{"compound": "Ru(cymene)(chd) adsorbed on Ru(10-15) precovered with 5.9 CO per nm²", "system": "1.69 nm² cell, chd: 1,3-cyclohexadiene, cymene: p-cymene", "method": "RPBE//rev-vdW-DF2", "remark": "the same calculation in rev-vdW-DF2 missed its lab check on clean surfaces; an adsorbate's ring lies on the surface, and has nearly left its metal", "adsorption energy, with more negative values meaning stronger binding [eV]": 1.31, "adsorption energy relative to that on the clean surface (positive = destabilized) [eV]": 3.36}
{"compound": "interstitial nitrogen near the interface of SiO₂ on Si₃N₄", "system": "on the a-SiO₂ side, 1.7 Å from interface 1, bonds to Si: 3 at charge +1, 2 at charge -3", "method": "DFT-HSE06", "remark": "one site in one model; a metastable level; includes a wider rearrangement of the stack; the defect moves or rebonds away from this site; not converged with the cell's size; its depth differs with its charge; this method missed its lab check; includes rebonding", "ΔQ = (Σ mi ΔR_i²)^½ between charge states -1 and -2 [amu^½ Å]": 12.1}
{"compound": "amorphous Ga-Zn oxide (Ga:Zn = 5:1)", "system": "O atom (bonded to 2 Ga and 1 Zn at 1.81 to 1.95 Å), defect-free, quenched sample 3", "method": "r2SCAN with semicore states", "remark": "such values missed their lab check; a learned potential made the glass", "¹⁷O quadrupolar coupling constant C_Q [MHz]": 4.96}
{"compound": "CdMg₃Te₄", "space_group": "P4̄3m", "system": "W at the Cd position (W_Cd), alloy with ordered site occupancies", "method": "DD-RSH-CAM", "PL band width W(300 K) for electron capture by the +1 state [eV]": 0.32}
{"compound": "pre-reactive complex for the protonolysis reaction Ir(NH₂)F₅ + NH₃ → Ir(NH₂)₂F₄ + HF in the gas phase", "system": "quartet state", "method": "r2SCAN-D4//ωB97X-D3(BJ)", "remark": "not checked against measurements; strong spin-orbit coupling is left out", "H(298 K) − ΣH(free reactants, 298 K) [kJ/mol]": -18.0}
{"compound": "a-SiO₂ terminated by OH at an areal density of 4.1 nm⁻²", "system": "band of the bend of OH bonded to Si (mixed with the Si-O stretch of OH bonded to Si; the lower in wavenumber of 2 such; one mode per cell) at the reacting site before the step O-H* + O-Hf(C5H5)(NMe2)2* → (O)2Hf(C5H5)(NMe2)* + HNMe2 (earlier: HfCp(NMe2)3 binds at O-H and loses NMe2 as HNMe2), cell area 1.5 nm²", "method": "DFT-PBEsol", "remark": "not checked against measurements; one small patch, and a learned potential made the glass; rough, from few k-points", "infrared band strength per cell, summed over the two in-plane axes [km/mol]": 31}
{"compound": "baddeleyite-type HfO₂", "system": "As at the O position (As_O), O_3c site, defect charge +1, As relaxed to an interstitial-like position next to the vacated site, without scattering by free carriers, averaged over x, y and z", "method": "r2SCAN + T-matrix and Boltzmann transport", "remark": "this method missed its lab check on dopants that give free carriers; the defect's scattering is probably a little low; the host's anharmonic force constants fit less well than usual", "κL at 300 K with 1 × 10¹⁷ defects/cm³ [W/mK]": 13.0, "κL at 300 K with 1 × 10¹⁸ defects/cm³ [W/mK]": 13.0, "300 K lattice thermal conductivity at a defect density of 1E19 cm-3 [W/mK]": 12.4, "300 K lattice thermal conductivity at a defect density of 1E20 cm-3 [W/mK]": 9.31, "lattice part of the thermal conductivity at 300 K with 1 × 10²¹ defects per cm³ [W/mK]": 4.46}
{"compound": "subsurface interstitial O under the Si-terminated tetragonal MoSi2(112) surface", "system": "the most weakly bound atom of an adsorbed layer of 9.7 O atoms/nm² (8 per cell), with the others left on the surface, most stable site up to 2.15 Å deep", "method": "rev-vdW-DF2", "remark": "the layer reconstructs the surface, and other reconstructions may be lower; a whole plane shifted sideways, so it may depend on the slab's size; metastable, as a structure with a displaced host atom lies over 1 eV lower", "frozen-host frequency of the lowest-lying of the three vibrational modes of the oxygen atom [cm^-1]": 326, "wavenumber ν̃ of the second highest of three localised oxygen vibrations in a static lattice [cm^-1]": 400, "frozen-host frequency of the hardest of the three vibrational modes of the oxygen atom [cm^-1]": 706}